Simulation summary

TaWAl6 [P4/mmm] by DFT (r2SCAN) => formation energy -0.25 eV/atom
Sr₂Fe₂O₅ [P4/mmm], FM state by DFT (PBE) => formation energy -2.04 eV/atom; vs experiment: Sr2Fe2O5 (Ima2): formation enthalpy -509.6 kcal/mol (298 K)